First-principles data

At the PET-OMAD-S (machine-learned potential) level, HfMo₁₁Ge₄ (C2) (middle dopant pair) shows a pair interaction energy (negative = attractive) of 0.081 eV.